Computed values

- copper indium tin phosphide CuInSn₂P₄ (No. 82): DFT (r2SCAN) net moment 0.00 μB per atom
- Si2B2O7 (P1): r2SCAN+rVV10 net moment 0.00 μB per atom
- BaAgTeCl (P4/nmm): r2SCAN+rVV10 net moment 0.00 μB per atom
- thorium silver arsenide ThAg₂As₂ (No. 194): hybrid DFT (HSE06) net moment 0.00 μB per atom
- cesium silver oxide Cs₃AgO₂ (No. 136): DFT (r2SCAN) net moment 0.00 μB per atom
- ZnSO4 (I-4): r2SCAN+rVV10 net moment 0.00 μB per atom
- La-Ir-Sn compound LaIr₂Sn₂ (No. 139): DFT (LDA) net moment 0.00 μB per atom
- Ac2PtHg4In4 (P4/mmm): DFT (r2SCAN) net moment 0.00 μB per atom
- scandium titanium germanide ScTiGe (No. 129): DFT (PBEsol) net moment 0.00 μB per atom
- RbKSe3 (Cmc21): DFT (r2SCAN) net moment 0.00 μB per atom
- LiCeON (No. 129): r2SCAN+rVV10 net moment 0.00 μB per atom
- Ca-Mg-Pd compound CaMg₄Pd (No. 63): DFT (PBEsol) net moment 0.00 μB per atom